Calculated properties

## PdGeO3 [Pmma]
r2SCAN+rVV10 results
magnetization M: 0.00 μB/atom

## RuNp [Pm-3m]
GGA-PBE results
magnetization M: 1.56 μB/atom

## AuSr2Sb [Fm-3m]
r2SCAN+rVV10 results
magnetization M: 0.00 μB/atom

## SnHgSr [P3m1]
r2SCAN meta-GGA results
magnetization M: 0.00 μB/atom

## CoLi2O2 [I-4m2]
r2SCAN+rVV10 results
magnetization M: 0.30 μB/atom

## Cs2Se [I4/mmm]
rev-vdW-DF2 results
magnetization M: 0.00 μB/atom

## Hf2Al3C4 [P63/mmc]
r2SCAN meta-GGA results
magnetization M: 0.00 μB/atom

## CsZnAs [Cmcm]
r2SCAN+rVV10 results
magnetization M: 0.00 μB/atom

## Sr2Ni3Ge2 [R-3m]
r2SCAN meta-GGA results
magnetization M: 0.00 μB/atom

## Ca2BaBr6 [P21/c]
r2SCAN+rVV10 results
magnetization M: 0.00 μB/atom

## OsScSr2O6 [I4/m]
r2SCAN meta-GGA results
magnetization M: 0.00 μB/atom

## InPtZrLi [F-43m]
GGA-PBE results
magnetization M: 0.00 μB/atom

## IrRhTi6 [R-3]
GGA-PBE results
magnetization M: 0.00 μB/atom

## NdKS2 [R-3m]
HSEsol results
remark: 4f moments left out
magnetization M: 0.00 μB/atom

## K3CeF6 [Fm-3m]
r2SCAN+U results
remark: the magnetic order is undecided
magnetization M: 0.10 μB/atom

## K3FeO2(O2) [C2/c]
r2SCAN+U results
magnetization M: 0.00 μB/atom